[r2SCAN meta-GGA] monoclinic ordered CaSn0.5Ge0.5S2 (Cm): mean atomic volume = 23.6 Å^3/atom
[r2SCAN meta-GGA] triclinic ordered Cs0.5Na0.5Sn0.25Si2.75As2.5P0.5 (P1): mean atomic volume = 27.9 Å^3/atom
[r2SCAN meta-GGA] monoclinic Cu6GeSi2S9 (Cc): mean atomic volume = 17.7 Å^3/atom
[PBE0] Cs3Pb4CuF12 (P2/m): mean atomic volume = 22.9 Å^3/atom
[r2SCAN+rVV10] orthorhombic cesium thorate (Cmcm): mean atomic volume = 24.7 Å^3/atom
[r2SCAN meta-GGA] triclinic ReC12As3N12F32 (P1): mean atomic volume = 13.8 Å^3/atom
[r2SCAN meta-GGA] monoclinic Hf14Li7N18 (C2/m): mean atomic volume = 11.0 Å^3/atom
[r2SCAN meta-GGA] CuOsO4 (Cmmm): mean atomic volume = 10.4 Å^3/atom
[r2SCAN+rVV10] tetragonal Be4CdTe5 (I-4): mean atomic volume = 24.4 Å^3/atom
[r2SCAN+rVV10] cubic PtSrBa (F-43m): mean atomic volume = 34.9 Å^3/atom
[DFT (PBEsol)] SnHf2N MAX phase (P63/mmc): mean atomic volume = 16.3 Å^3/atom
[r2SCAN meta-GGA] triclinic ordered Cs0.5Li0.5Mg2B5F20 (P-1): mean atomic volume = 15.8 Å^3/atom